DFT results

TlCdFe2Cl8 (P1) / r2SCAN+U+rVV10 / field gradient Vzz (Tl): -9.78 ×10²¹ V/m² / field gradient's asymmetry (Tl): 0.27 / field gradient Vzz (Cd): -2.98 ×10²¹ V/m² / field gradient's asymmetry (Cd): 0.22
BaTbMn2O5 (P4/nmm) / r2SCAN+U / field gradient Vzz (Ba): 10.9 ×10²¹ V/m² / field gradient's asymmetry (Ba): 0.00 / quadrupole coupling size (Ba): 62.3 MHz / highest NQR line (Ba): 31.2 MHz
Ti2NiRu (P4/mmm) / r2SCAN / field gradient Vzz (Ti): 1.68 ×10²¹ V/m² / field gradient's asymmetry (Ti): 0.82 / quadrupole coupling size (Ti): 10.0 MHz / highest NQR line (Ti): 1.99 MHz / field gradient Vzz (Ni): -1.26 ×10²¹ V/m² / field gradient's asymmetry (Ni): 0.07
YZr2Co2 (I4/mmm) / r2SCAN / field gradient Vzz (Y): 5.01 ×10²¹ V/m² / field gradient's asymmetry (Y): 0.00 / field gradient Vzz (Zr): 6.63 ×10²¹ V/m² / field gradient's asymmetry (Zr): 0.00 / quadrupole coupling size (Zr): 28.2 MHz / highest NQR line (Zr): 8.46 MHz
ScPdAs (Pnma) / r2SCAN / field gradient Vzz (Sc): -0.93 ×10²¹ V/m² / field gradient's asymmetry (Sc): 0.86 / quadrupole coupling size (Sc): 4.96 MHz / highest NQR line (Sc): 0.979 MHz / field gradient Vzz (As): 8.99 ×10²¹ V/m² / field gradient's asymmetry (As): 0.23
K4PdAs2S8 (P-1) / r2SCAN+rVV10 / field gradient Vzz (As): 5.35 ×10²¹ V/m² / field gradient's asymmetry (As): 0.99 / quadrupole coupling size (As): 40.3 MHz / highest NQR line (As): 23.2 MHz
C6H9BrINO (P21/c) / r2SCAN+rVV10 / field gradient Vzz (O): -14.1 ×10²¹ V/m² / field gradient's asymmetry (O): 0.76 / quadrupole coupling size (O): 8.75 MHz / highest NQR line (O): 2.41 MHz / field gradient Vzz (N): 2.75 ×10²¹ V/m² / field gradient's asymmetry (N): 0.73
Rb6SeI2Cl2 (C2/m) / r2SCAN+rVV10 / field gradient Vzz (Cl): 0.45 ×10²¹ V/m² / field gradient's asymmetry (Cl): 0.51 / quadrupole coupling size (Cl): 0.884 MHz / highest NQR line (Cl): 0.461 MHz